Simulation summary

## K3Ag3As2 (space group R-3m)
LDA results
calculated bandgap energy: 1.05 eV

## TiGa2F8 (space group C2/m)
HSE06 results
formation energy: -2.93 eV/atom

## Bi8Se3 (space group R-3m, No. 166)
r²SCAN+rVV10 results
cell volume per atom: 32.5 Å^3/atom

## LaInCu2Te4 (space group P2/m)
GGA-PBEsol results
589 nm reflectivity: 40.28 %
n at 589 nm: 3.994
k at 589 nm: 1.345
n at 193 nm: 1.344
k at 193 nm: 2.044

## Zn4TeSSe2 (space group Cm, No. 8), +2.4% uniaxial strain along [010], other dimensions held
HSE06@PBE results
calculated smallest direct gap: 1.789 eV

## AgFe2SbTe4 (space group Fmm2, No. 42)
r²SCAN results
remark: not the ground state
net magnetic moment μ: 0.91 μ_B/atom

## MnIr2Al (space group P4/mmm, No. 123)
GGA-PBEsol results
cell volume per atom: 13.4 Å^3/atom

## Be3Zn3S4Te2 (space group P3m1)
PET-OMat-S (machine-learned potential) results
polycrystalline shear modulus in the Voigt-Reuss-Hill approximation: 35.89 GPa
E_VRH: 90.84 GPa
C11: 114.1 GPa
C12: 42.84 GPa
C13: 31.64 GPa
C33: 141.2 GPa

## CoCuO4 (space group I41md), at 4 GPa
HSE06 results
electronic density of states near the Fermi level (within about 0.4 eV): 0.077 states/eV per atom
spin polarization P close to the Fermi level: 55.55 %
maximum spin magnetic moment on a single atom: 0.923 μB

## MoAgPt (space group Cmmm, No. 65)
r²SCAN results
formation energy: 0.10 eV/atom

## Mg5Sn3 (space group P4/mmm, No. 123)
HSEsol results
calculated bandgap energy: 0.00 eV

## MnPtSe3S (space group Pm, No. 6), spins parallel
HSE06 results
maximum spin magnetic moment on a single atom: 3.684 μB

## theta-Al2O3, +2.25% shear strain between [100] and [010]
GGA-PBEsol results
remark: doubtful: the differences between the cells may be largely numerical noise or rounding
electron effective mass m*: 0.37 m_0

## CdSiP2 (space group P-4m2, No. 115)
r²SCAN results
cell volume per atom: 21.2 Å^3/atom

## InSeI (space group P3m1, No. 156)
r²SCAN+D3(BJ) results
electron effective mass m*: 0.43 m_0

## NbAu2Zn (space group Fm-3m, No. 225), on the lattice of NbRh2Zn
LDA results
electronic density of states near the Fermi level (within about 0.2 eV): 0.534 states/eV per atom
Fermi velocity averaged over the Fermi surface: 4.889 10⁵ m/s

## Sr3Ga3Ge2TaO14 (space group P321), +3% biaxial strain in the (0001) plane
HSE06 results
electron effective mass m*: 0.41 m_0

## RuB (space group Immm, No. 71)
optB88-vdW results
electronic density of states near the Fermi level (within about 0.2 eV): 0.327 states/eV per atom
Fermi velocity averaged over the Fermi surface: 5.947 10⁵ m/s

## CaSbO3 (space group R-3)
HSE06+D3(BJ) results
calculated bandgap energy: 0.00 eV

## ScRhCoSi2 (space group C2, No. 5), +1% uniaxial strain along [100]
r²SCAN-L results
electronic density of states near the Fermi level (within about 0.4 eV): 0.524 states/eV per atom

## SrMnSn3 (space group Pm-3m, No. 221), on the lattice of SrMnGa3
LDA results
electronic density of states near the Fermi level (within about 0.4 eV): 0.673 states/eV per atom
spin polarization P close to the Fermi level: 0.89 %
maximum spin magnetic moment on a single atom: 1.227 μB

## Rh (space group R-3m, No. 166), at 4.5 GPa
WC results
electronic density of states near the Fermi level (within about 0.2 eV): 1.506 states/eV per atom
Fermi velocity averaged over the Fermi surface: 4.057 10⁵ m/s

## CuBSSe (space group Cc, No. 9)
GGA-PBEsol results
calculated bandgap energy: 1.29 eV

## ScInSe2O8 (space group P-3m1, No. 164)
DD-RSH-CAM results
calculated smallest direct gap: 5.839 eV
median energy of optical excitations: 11.05 eV